First-principles data

Within r2SCAN, monoclinic FeSc₂Si₂ (C2/m, monoclinic) is found to have a ρ_calc of 4.07 g/cm^3, an E_hull (compound itself excluded from the hull) of -6 meV per atom and a DOS at EF of 0.39 per eV per atom.
Within r2SCAN, monoclinic CuSi₃Tm₃ (C2/m, monoclinic) is found to have a ρ_calc of 8.16 g/cm^3, an E_hull (compound itself excluded from the hull) of 21 meV per atom and a DOS at EF of 0.30 per eV per atom.
orthorhombic CoI₅K₃ (Pnma, orthorhombic) was studied in r2SCAN+U+rVV10, where its ρ_calc equals 3.78 g/cm^3 and its E_hull (compound itself excluded from the hull) equals 13 meV per atom.
cubic niobium-tin was studied in r2SCAN, where its ρ_calc equals 8.84 g/cm^3, its E_hull (compound itself excluded from the hull) equals -69 meV per atom, its cohesive energy equals 5.87 eV atom⁻¹ and its DOS at EF equals 1.38 per eV per atom. Experimentally, it has a density of 8.95 g/cm³ (Cr3Si type).
Within r2SCAN+rVV10, orthorhombic GaRa₂S₅Sb (Pnma, orthorhombic) is found to have a ρ_calc of 5.22 g/cm^3, an E_hull (compound itself excluded from the hull) of -21 meV per atom and a cohesive energy of 4.21 eV atom⁻¹.
KLaCu2As2 (P-3m1) was studied in r2SCAN, where its ρ_calc equals 5.43 g/cm^3, its E_hull (compound itself excluded from the hull) equals -10 meV per atom, its cohesive energy equals 3.87 eV atom⁻¹ and its DOS at EF equals 0.11 per eV per atom.
Within r2SCAN, orthorhombic CeNd₂Os₂ (Immm, orthorhombic) is found to have a ρ_calc of 11.17 g/cm^3, an E_hull (compound itself excluded from the hull) of -3 meV per atom and a DOS at EF of 0.85 per eV per atom.
hexagonal NaPSr (P-62m, hexagonal) was studied in r2SCAN, where its ρ_calc equals 3.09 g/cm^3, its E_hull (compound itself excluded from the hull) equals -81 meV per atom and its cohesive energy equals 3.07 eV atom⁻¹.
orthorhombic K₂C₃O₃N₃H (dipotassium cyanurate) (Cmcm, orthorhombic) was studied in r2SCAN, where its ρ_calc equals 2.30 g/cm^3, its E_hull (compound itself excluded from the hull) equals -22 meV per atom and its cohesive energy equals 5.17 eV atom⁻¹.
Sr2SnS4 (Ama2) was studied in r2SCAN, where its ρ_calc equals 3.66 g/cm^3, its E_hull (compound itself excluded from the hull) equals 16 meV per atom and its cohesive energy equals 4.30 eV atom⁻¹. In the lab, Sr2SnS4 (orthorhombic) shows a density of 3.76 g/cm³ (calculated from X-ray cell).
Within r2SCAN+rVV10, chalcopyrite ZnSiAs2 (I-42d) is found to have a ρ_calc of 4.76 g/cm^3, an E_hull (compound itself excluded from the hull) of -112 meV per atom and a cohesive energy of 3.42 eV atom⁻¹. In experiments on it, the density is 4.69 g/cm³ (298 K, pycnometry).
Within r2SCAN, cubic potassium antimonide (Fm-3m, cubic) is found to have a ρ_calc of 2.63 g/cm^3, an E_hull (compound itself excluded from the hull) of 15 meV per atom and a cohesive energy of 1.82 eV atom⁻¹. In the lab, it shows a density of 2.59 g/cm³ (cubic, BiF3 type, X-ray density).
orthorhombic Al₃GaMn (Imma, orthorhombic) was studied in r2SCAN, where its ρ_calc equals 4.33 g/cm^3, its E_hull (compound itself excluded from the hull) equals 99 meV per atom, its cohesive energy equals 3.45 eV atom⁻¹ and its DOS at EF equals 0.30 per eV per atom.
Sr2PF (Pmmn) was studied in r2SCAN, where its ρ_calc equals 3.66 g/cm^3, its E_hull (compound itself excluded from the hull) equals 26 meV per atom and its cohesive energy equals 4.32 eV atom⁻¹.
tetragonal CaCu₂O₄ (I4₁/a, tetragonal) was studied in r2SCAN+rVV10, where its ρ_calc equals 5.09 g/cm^3, its E_hull (compound itself excluded from the hull) equals -86 meV per atom and its cohesive energy equals 4.68 eV atom⁻¹.
tetragonal CaO₉V₄ (P4/n, tetragonal) was studied in r2SCAN+U+rVV10, where its ρ_calc equals 3.84 g/cm^3 and its E_hull (compound itself excluded from the hull) equals 17 meV per atom.
Within r2SCAN, Ta3Cr3N (Fd-3m) is found to have a ρ_calc of 12.76 g/cm^3, an E_hull (compound itself excluded from the hull) of 40 meV per atom, a cohesive energy of 5.99 eV atom⁻¹ and a DOS at EF of 0.60 per eV per atom.
tetragonal HgK₂Se₂ (I4/mmm, tetragonal) was studied in r2SCAN, where its ρ_calc equals 3.82 g/cm^3, its E_hull (compound itself excluded from the hull) equals 6 meV per atom and its cohesive energy equals 2.45 eV atom⁻¹.
monoclinic CHfZr (C2/m, monoclinic) was studied in PBEsol, where its ρ_calc equals 9.55 g/cm^3, its E_hull (compound itself excluded from the hull) equals 30 meV per atom and its DOS at EF equals 0.51 per eV per atom.
tetragonal CaGe₂Ru₂ (I4/mmm, tetragonal) was studied in r2SCAN, where its ρ_calc equals 7.12 g/cm^3, its E_hull (compound itself excluded from the hull) equals -78 meV per atom, its cohesive energy equals 5.04 eV atom⁻¹ and its DOS at EF equals 0.38 per eV per atom.
Within r2SCAN+rVV10, arsenopyrite-type RuSSb is found to have a ρ_calc of 7.70 g/cm^3, an E_hull (compound itself excluded from the hull) of -36 meV per atom and a cohesive energy of 4.74 eV atom⁻¹. Experimentally, RuSSb (P21/c) has a density of 7.76 g/cm³ (arsenopyrite type, 298 K, X-ray density).
orthorhombic Cu₂GeHgS₂Se₂ (Fmm2, orthorhombic) was studied in r2SCAN, where its ρ_calc equals 6.01 g/cm^3 and its cohesive energy equals 3.22 eV atom⁻¹.
Within r2SCAN, orthorhombic CuLiS₂ (Cccm, orthorhombic) is found to have a ρ_calc of 3.50 g/cm^3 and a cohesive energy of 3.38 eV atom⁻¹.
cubic Cs₂O₃Pb₂ (I2₁3, cubic) was studied in r2SCAN+rVV10, where its ρ_calc equals 6.63 g/cm^3, its E_hull (compound itself excluded from the hull) equals -48 meV per atom and its cohesive energy equals 3.76 eV atom⁻¹.
Within r2SCAN, CoAl2O4 (Fd-3m) is found to have a ρ_calc of 4.43 g/cm^3, an E_hull (compound itself excluded from the hull) of -12 meV per atom and a cohesive energy of 6.04 eV atom⁻¹. As measured, it has a density of 4.5 g/cm³ (spinel, X-ray density).
monoclinic As₄CoFe (P2/m, monoclinic) was studied in r2SCAN, where its ρ_calc equals 7.49 g/cm^3, its E_hull (compound itself excluded from the hull) equals 18 meV per atom, its cohesive energy equals 3.69 eV atom⁻¹ and its DOS at EF equals 0.12 per eV per atom.
Within r2SCAN+rVV10, CaB2C6 (Fmm2) is found to have a ρ_calc of 2.18 g/cm^3, an E_hull (compound itself excluded from the hull) of 47 meV per atom and a cohesive energy of 6.99 eV atom⁻¹.
monoclinic BaF₅La (C2/c, monoclinic) was studied in r2SCAN, where its ρ_calc equals 5.33 g/cm^3, its E_hull (compound itself excluded from the hull) equals 30 meV per atom and its cohesive energy equals 5.83 eV atom⁻¹.
Within r2SCAN, α-SrSiO3 (C2/c) is found to have a ρ_calc of 3.65 g/cm^3, an E_hull (compound itself excluded from the hull) of -57 meV per atom and a cohesive energy of 6.27 eV atom⁻¹. Measurements on it find a density of 3.65 g/cm³ (monoclinic).
Within r2SCAN, α-lanthanum metaborate is found to have a ρ_calc of 4.20 g/cm^3, an E_hull (compound itself excluded from the hull) of 7 meV per atom and a cohesive energy of 6.93 eV atom⁻¹. Measurements on it find a density of 4.18 g/cm³ (monoclinic, single crystal).
monoclinic Lu₂Mo₄O₁₅ (P2₁/c, monoclinic) was studied in r2SCAN, where its ρ_calc equals 5.00 g/cm^3, its E_hull (compound itself excluded from the hull) equals -2 meV per atom and its cohesive energy equals 6.10 eV atom⁻¹.
triclinic CrCu₆O₈ (P-1, triclinic) was studied in r2SCAN, where its ρ_calc equals 6.00 g/cm^3, its E_hull (compound itself excluded from the hull) equals 86 meV per atom and its cohesive energy equals 4.27 eV atom⁻¹.